With r²SCAN, we obtain for the fluorine-oxygen complex with each atom occupying its own iridium vacancy in an off-centre position in iridium in Fm3̄m, No. 225 (108-atom supercell, d(F–O) = 2.69 Å, site separation 3.85 Å, 2 common host neighbours, F coordinated by 3 Ir, O by 3 Ir) a relaxation volume change ΔV_rel on pairing of 1.2 Å³, a largest displacement among the host lattice atoms of 0.19 angstrom, a F Bader charge of -0.65 e, a shortest F-Ir interatomic distance of 2.23 angstrom, a F off-site displacement of 0.74 angstrom and an O Bader charge of -0.81 e. With r²SCAN, we obtain for the Ti-P pair (Ti on Ru's site and P on Ru's site) in Ru in P63/mmc (96-site supercell, 2.78 Å apart, on lattice sites 2.71 Å apart, sharing 4 host neighbours) a relaxation volume change ΔV_rel on pairing of 0.1 Å³, a largest displacement among the host lattice atoms of 0.05 angstrom, a Ti Bader charge of 1.42 e, a shortest Ti-Ru interatomic distance of 2.64 angstrom, a Ti off-site displacement of 0.05 angstrom and a P Bader charge of -0.43 e. With r²SCAN, we obtain for the Ru-O pair (Ru on Cu's site and interstitial O) in CuAl2 in I4/mcm (θ phase structure, 96-site supercell, 3.19 Å apart, sharing 2 host neighbours, O beside 4 Al) a relaxation volume change ΔV_rel on pairing of 0.6 Å³, a largest displacement among the host lattice atoms of 0.26 angstrom, a Ru Bader charge of -3.90 e, a shortest Ru-Al interatomic distance of 2.51 angstrom, a Ru off-site displacement of 0.09 angstrom and an O Bader charge of -1.82 e. With r²SCAN, we obtain for the complex of substitutional Mn_Co with off-centre F_Co in cobalt in Fm3̄m, No. 225 (supercell of 108 sites, pair distance 2.05 Å, ideal sites 2.48 Å apart, 2 shared host neighbours, F with 2 neighbouring Co) a relaxation volume change ΔV_rel on pairing of -0.3 Å³, a largest displacement among the host lattice atoms of 0.13 angstrom, a Mn Bader charge of 0.64 e, a shortest Mn-Co interatomic distance of 2.52 angstrom, a Mn off-site displacement of 0.03 angstrom and a F Bader charge of -0.77 e. With r²SCAN, we obtain for the C-N interstitial pair in rhodium in Fm3̄m, No. 225 (supercell: 108 sites, separation: 4.67 Å, shared host neighbors: none, Rh neighbors: 6 for C, 6 for N) a relaxation volume change ΔV_rel on pairing of -0.1 Å³, a largest displacement among the host lattice atoms of 0.11 angstrom, a C Bader charge of -0.55 e, a shortest C-Rh interatomic distance of 1.99 angstrom, a N Bader charge of -0.88 e and a shortest N-Rh interatomic distance of 1.99 angstrom. Calculations on the substitutional Al-Ti pair (both on Mo sites) in molybdenum in Im3̄m, No. 229 (108-site supercell, 5.23 Å apart on lattice sites 5.23 Å apart, no shared host neighbours) with r²SCAN yield a relaxation volume change ΔV_rel on pairing of 0.0 Å³, a largest displacement among the host lattice atoms of 0.05 angstrom, an Al Bader charge of 1.04 e, a shortest Al-Mo interatomic distance of 2.76 angstrom, an Al off-site displacement of 0.00 angstrom and a Ti Bader charge of 1.21 e. Calculations on the As_Si-H_i pair in nickel monosilicide in Pnma, No. 62 (MnP-type structure, 96-site supercell, separation 2.15 Å, 2 shared host neighbours, H with 3 Ni and 1 Si neighbours) with r²SCAN yield a relaxation volume change ΔV_rel on pairing of 0.6 Å³, a largest displacement among the host lattice atoms of 0.17 angstrom, an As Bader charge of -0.13 e, a shortest As-Ni interatomic distance of 2.25 angstrom, an As off-site displacement of 0.11 angstrom and a H Bader charge of -0.36 e.